* Cd3PbSe4 (Amm2): PET-OMat-S (machine-learned potential) cell volume per atom 32.5 Å³/atom